[PBEsol on r2SCAN geometries] osmium [P6_3/mmc], substitutional Cr solute on the Os site at the (0001) deformation fault (I2) (remark: not checked against measurements; the guest's magnetic state differs between sites; this method finds another magnetic state): segregation energy (on the site nearest the fault plane, negative if bound) = 0.153 eV
[r2SCAN+rVV10] adsorbate-free Co(0001), surface Co atom (bonded to 9 Co, and to B of the adsorbate; level with the adsorbate-free surface's top heavy atom) beside the adsorbed product of the step B2H6 → H* + B2H5* (B2H6 dissociates at its B-H bond), θ = 1.19 nm⁻² (remark: the product may have lower forms): shortest bond length Co-Co = 2.40 Å, longest bond length Co-Co = 2.50 Å, bond length Co-B (to the adsorbate) = 2.18 Å
[one-shot HSE06 on r2SCAN+rVV10 orbitals and geometries] zb-ZnO (F-43m) (110) free-standing film of 10 cation layers, Miller indices referred to a 4.5 × 4.5 × 4.5 Å cell, 2×2 surface cell, 6 H2O adsorbed per 58 Å² cell on each surface (remark: not checked against measurements; sensitive to the arrangement of H; the k-mesh can miss a band edge): ionisation energy (mean of both faces) = 6.28 eV, electron affinity (mean of both faces) = 3.46 eV, theoretical band gap (counting any surface states) = 2.82 eV
[HSE06] wurtzite aluminum nitride [P6_3mc], defect pair of Sc replacing Al and interstitial N, charge +1, spin 1, about Cs symmetry, nucleus: Al with 4 N at 1.84 to 1.91 Å, 2.6 Å from the atom with the most spin, mean of 2 alike: quadrupole coupling eQVzz/h of ²⁷Al = 13.6 MHz, field-gradient asymmetry η = 0.32, net spin on the atom (in its Voronoi cell) = 0.032 electrons, net s spin on the atom (in its PAW sphere) = 0.006 electrons, net p spin on the atom (in its PAW sphere) = 0.015 electrons, net d spin on the atom (in its PAW sphere) = 0.010 electrons
[LAK on r2SCAN geometries] amorphous Ga-Zn oxide (Ga:Zn = 2:1), O atom (bonded to 3 Ga; 3.90 Å from the defect) at an O vacancy (charge +2; the missing O was bonded to 2 Ga and 1 Zn; nearest metals Zn at 2.6 Å, Zn at 3.0 Å, Ga at 3.1 Å, Ga at 3.2 Å and Ga at 3.6 Å) (remark: such values missed their lab check; a learned potential made the glass): quadrupole coupling C_Q of ¹⁷O = 5.15 MHz
[optB88-vdW//rev-vdW-DF2] elementary step cyclo[CH2CH2CH2CH2CH]* → cyclo[CH2CH2CH2CHCH]* + H* on D0₂₃-type ZrAl3(110) with Al termination (remark: the same calculation in rev-vdW-DF2 missed its lab check): activation barrier from the adsorbed reactant = 1.06 eV
[HSE06 on r2SCAN geometries] amorphous In-Ga-Zn oxide (In:Ga:Zn = 3:2:1), O atom (bonded to 2 In, 1 Ga and 1 Zn; 3.12 Å from the defect) at interstitial H (charge -1; as a hydroxyl; nearest metals Zn at 2.4 Å, Zn at 2.6 Å, Ga at 2.7 Å, In at 2.7 Å and In at 3.0 Å) (remark: such values missed their lab check; a learned potential made the glass; metals trap two of the electrons, and in HSE06 such forms are almost never as stable as charge +1; includes a lasting rearrangement of the glass): quadrupole coupling C_Q of ¹⁷O = 3.01 MHz
[binary-encounter-Bethe (BEB) theory on G0W0 levels//ωB97X-D3(BJ)] gaseous MnH2, name: manganese dihydride (remark: not checked against measurements): total electron-impact ionization cross section at 70 eV = 4.93 Å², total electron-impact ionization cross section at 100 eV = 4.77 Å², total electron-impact ionization cross section at 200 eV = 3.90 Å², total electron-impact ionization cross section at 500 eV = 2.44 Å², total electron-impact ionization cross section at 1000 eV = 1.53 Å²
[PBEsol ΔSCF on r2SCAN geometries] W(110)/a-SiO2/W(110) MIM structure with 1.8 added oxygen atoms per nm², O atom (bonded to 2 Si at 1.62 to 1.65 Å with an angle of 141°; 1.9 Å from the defect's centre; 3.3 Å into the amorphous SiO2 from the electrode's outer plane) at an O vacancy (1.7 Å into the amorphous SiO2 from the electrode's outer plane) in a stack (remark: atoms' shifts narrowly missed their lab check; one small model of the interface; the stack has a lower, rebuilt form; the oxide's binding energies are probably too high): core-level O 1s binding energy (from the Fermi level, calibrated to one measured line) = 531.99 eV
[TASK] Si dangling bond (backed by three C) with N in place of the Si near the interface of nitrided SiO2 on the polar faces of 4H-SiC, 0.7 Å deep on the 4H-SiC side of interface 1, nitrided SiO2/Si-face 4H-SiC(0001) (remark: one site in one model; the same calculation in HSE06 missed its lab check): transition level above valence band of 4H-SiC (+1/0) = 0.51 eV, transition level above valence band of 4H-SiC (0/-1) = 2.55 eV, transition level above valence band of 4H-SiC (-1/-2) = 2.95 eV
[LAK on r2SCAN geometries] amorphous Ga-Zn-O with Ga:Zn = 5:1, hydroxyl's H at interstitial H (charge +1) (remark: such values missed their lab check, which had only other elements; a learned potential made the glass; some sites include a lasting rearrangement of the glass): size of the quadrupole coupling C_Q of ²H (mean over 33 sites) = 0.232 MHz, size of the quadrupole coupling C_Q of ²H (lowest of 33 sites) = 0.105 MHz, size of the quadrupole coupling C_Q of ²H (highest of 33 sites) = 0.295 MHz, scatter (1σ) of the size of the quadrupole coupling C_Q of ²H (over 33 sites) = 0.051 MHz, size of the quadrupole coupling C_Q of ²H (mean over the 24 sites where its O is bonded to 2 Ga) = 0.229 MHz, size of the quadrupole coupling C_Q of ²H (mean over the 3 sites where its O is bonded to 2 Ga and 1 Zn) = 0.273 MHz
[r2SCAN] AlCTi2 [P6_3/mmc], vacancy-mediated Ga diffusion, substituting for Al, as a complex with a vacant Al site: magnetic moment of Ga (at the transition state) = 0 μB, relaxation volume (at the transition state) = 0.9 Å³, shortest Ga-Ti distance (at the transition state) = 2.86 Å, shortest Ga-Al distance (at the transition state) = 3.04 Å
[r2SCAN] vacancy-containing ZrO2, antipolar o-phase (Pbca), 3.12% of O lattice sites unoccupied without compensation, lattice-matched to the (111) plane of the polar phase at 0% biaxial strain, in its own lowest-energy orientation, Zr32O62 supercell (remark: not checked against measurements): energy relative to the polar Pca21 film = -11.8 meV per formula unit
[r2SCAN+rVV10] GeO2 (amorphous), one N2 molecule (remark: not checked against measurements; a learned potential made the glass; in some cells the top is approximate, as no saddle converged): barrier to permeation (highest point of the easiest path through the glass, relative to the free gas, median over 5 cells) = 0.65 eV, barrier to permeation with zero-point energy (highest point of the easiest path through the glass, relative to the free gas, median over 5 cells) = 0.70 eV, barrier to diffusion (highest point of the easiest path through the glass, relative to the lowest site, median over 5 cells) = 0.94 eV, barrier to diffusion with zero-point energy (highest point of the easiest path through the glass, relative to the lowest site, median over 5 cells) = 0.97 eV
[harmonic transition-state theory on RPBE//rev-vdW-DF2] the reaction Ru(PF3)5* → Ru(PF3)4* + PF3* on Ru(0001) precovered with 2.5 I per nm², 1.59 nm² cell (remark: an adsorbed state may be short-lived; the layer rearranges into a lower form than its reference; the layer has a lower arrangement that the search missed; the search may have missed a lower arrangement of the layer; the saddle is mainly another motion than the bond's breaking; further bonds break past the saddle): log10 of the backward rate constant in s⁻¹ (300 °C, per site at unit coverages) = -12.1
[PBE0-D3(BJ)//ωB97X-D3(BJ)] encounter complex in the gas-phase protolytic reaction of BBr3 with CH3C(O)OH yielding BBr2OC(CH3)(O) and HBr, 2S+1 = 1 (remark: not checked against measurements): enthalpy at 298 K relative to the separated reactants = -68.2 kJ/mol
[rev-vdW-DF2] clean (100) face of germanium with p(2×2)-ordered buckled dimers, band of the antisymmetric C-H stretch of CH3 bonded to N (the higher in wavenumber of 2 such; 6 modes per cell) at the reacting site after the step Hf(NEtMe)4 → Hf(NEtMe)3* + NEtMe*, cell area 1.3 nm² (remark: the product may have lower forms): mean length of the stretching bonds = 1.103 Å
[DD-r2SCAN] hafnium oxide [Pca2_1], Sr replacing Hf, net magnetization 2 μB (q = +2), 1 μB (q = +1), metastable geometry for q = +1 (remark: the same atoms are lower as another defect; such values missed their lab check): vertical emission energy if radiative (electron capture at charge +2) = 4.40 eV, vertical photoionization energy (hole release from charge +2) = 2.48 eV
[PBEsol on HSE06 geometries] beta-silicon nitride, Rh replacing Si, charge -2, spin 3/2, about Cs symmetry, nucleus: Rh with 4 N at 2.00 to 2.07 Å, part of the defect and with the most spin (remark: transition-metal guests' couplings missed their lab check; the orbital term is left out, and may be large): isotropic ¹⁰³Rh hyperfine coupling a = 19.0 MHz, axial ¹⁰³Rh hyperfine coupling b (A∥ = a + 2b) = -4.44 MHz
[r2SCAN with HSE06 band edges] zinc blende cadmium sulfide, Gd replacing Cd (remark: a further charge may be stable; this method missed its lab check): highest stable charge = 1 e, lowest stable charge = 0.00 e
[HSE06 on r2SCAN geometries] interstitial Mg atom in amorphous SiOC with 9% C and no H, charge state 0, averaged over the lowest-energy site in each cell (remark: not checked against measurements; the glass is a bond-switching model): solution energy (against a free Mg atom) = -1.87 eV
[r2SCAN with semicore states] In-Ga-Zn oxide (amorphous, 10:1:1 metal atomic ratio), O atom (bonded to 2 In and 1 Ga at 1.87 to 2.51 Å), undefected host, quenched structure no. 6 (remark: such values missed their lab check; a learned potential made the glass): quadrupole coupling C_Q of ¹⁷O = 4.17 MHz
[HSE06] hafnon (hafnium silicate), defect pair of La replacing Hf and La replacing Hf, charge 0, spin 1, about C1 symmetry, nucleus: O with 1 Si at 1.60 Å, 1 Hf at 2.11 Å and 1 La at 2.52 Å, 7.0 Å from the atom with the most spin (remark: the defect's images may have set the spin's place): principal ¹⁷O hyperfine value (smallest in size) = 8.36 MHz, principal ¹⁷O hyperfine value (middle in size) = 8.77 MHz, principal ¹⁷O hyperfine value (largest in size) = -36.3 MHz, core-polarization part of the isotropic ¹⁷O hyperfine coupling = 12.7 MHz
[ωB97M(2) with measured sublimation enthalpies] reaction WH2Cp2(g) + 4 CH3CH2OH(g) → W(s) + 4 CH3CHO(g) + 5 C2H4(g) (remark: the same calculation in ωB97M-V missed its lab check): reaction enthalpy at 298 K = 3.50 eV
[PBEsol] magnesium oxide [Fm-3m], Na at an interstitial site, in the q = +1 charge state: distance from Na to O (the 4 nearest O) = 1.96 Å, stretching force constant between Na and O (the 4 nearest O) = 11.4 eV/Å², distance from Na to Mg (the 4 nearest Mg) = 2.17 Å, stretching force constant between Na and Mg (the 4 nearest Mg) = 6.0 eV/Å²
[r2SCAN] zinc blende boron arsenide, Na replacing B, charge state -2, Na relaxed off-center, resembling an interstitial–vacancy pair: distance from Na to As (the 7th nearest As among the neighbors of Na and of its starting site) = 3.49 Å, stretching force constant between Na and As (the 7th nearest As among the neighbors of Na and of its starting site) = 0.1 eV/Å²
[r2SCAN+rVV10] manganese-doped ZnO, hexagonal BN-like polymorph with planarity enforced, 25% cation-site doping, zero stress, one Zn36Mn12O48 special quasirandom structure (SQS) (remark: not checked against measurements): lattice constant a = 3.460 Å, lattice constant c = 4.447 Å
[DD-PBE0 on HSE06 geometries] rutile titanium dioxide, Pt replacing Ti, charge state +1, total spin 1/2, approximate point group C1: net spin on all the O atoms = 0.73 electrons, net spin on all the Pt atoms = 0.32 electrons, net spin on all the Ti atoms = -0.04 electrons
[r2SCAN-D4/SMD//B3LYP-D4] the aqueous cleavage of the Si-N bond of Si(NH2)3-NH2 (a cluster model of silicon nitride) by F⁻, 6 further explicit waters, etchant at 1 mol/L, associative path (remark: this method missed its lab check; ωB97M-V's Si-N barriers are far below those from measured etch rates): Gibbs energy barrier at 25 °C (largest rise from the reactants or any minimum reached first) = 37.8 kJ/mol, log10 of the Eyring rate per bond in s⁻¹ (25 °C, 1 mol/L of etchant) = 6.2
[r2SCAN with half a core hole] amorphous Ga-Zn-O with Ga:Zn = 1:2, O atom (neighbours Zn at 1.93 Å (which has 4 O), Zn at 1.94 Å (4 O), Zn at 1.96 Å (4 O), Zn at 2.05 Å (5 O); 2.56 Å from the defect) at an O vacancy (charge 0; the missing O was bonded to 1 Ga and 3 Zn; nearest metals Ga at 1.4 Å, Zn at 1.6 Å, Zn at 2.2 Å, Zn at 2.3 Å and Zn at 3.2 Å), broadening width 1 eV, energies corrected to reproduce the experimental peak in ZnO (remark: such values missed their lab check; a learned potential made the glass): onset of the O K-edge absorption (where the cross-section reaches 0.25 Mb) = 531.96 eV, centroid of the O K-edge absorption (over 528 to 548 eV) = 539.05 eV, peak energy of the O K-edge absorption (1st of 2 peaks) = 535.5 eV, peak energy of the O K-edge absorption (2nd of 2 peaks) = 544.2 eV
[ωB97M-V//ωB97X-D3(BJ)] gas-phase dissociation Pd(MeCp)(allyl)⁺ → Pd(MeCp) + allyl⁺ (remark: not checked against measurements; far from the other functionals): dissociation energy at 0 K = 4.14 eV
[r2SCAN+rVV10] α-cristobalite SiO2(101) with a single-silanol density of 4.9 nm⁻², reaction Si-O-H* + SiMe3(NMe2) → Si-O-SiMe3* + HNMe2 (next cycle's ligand exchange; following O-H* + SiCl4 → O-SiCl3* + HCl and then O-SiCl3* + H2O → O-SiCl2(OH)* + HCl and then O-SiCl2(OH)* + H2O → O-SiCl(OH)2* + HCl and then O-SiCl(OH)2* + H2O → O-Si(OH)3* + HCl; the grafted Si is bonded to one O of the surface), 1.63 nm² supercell: length of the new Si-O bond in the product = 1.66 Å